DFT results

1. SiMe2(NMe2)2 adsorbed on bare RuO2(110), coverage 0.85 per nm², intact: r2SCAN+rVV10 (remark: the slab's magnetism is unchecked; the slab's magnetism is probably much exaggerated; at best metastable, as a reacted form is lower in r2SCAN+rVV10) deformation energy of the surface 0.53 eV, deformation energy of the adsorbate 1.06 eV, interaction energy of the deformed adsorbate and surface -3.86 eV, nonlocal dispersion term of the adsorption energy -0.96 eV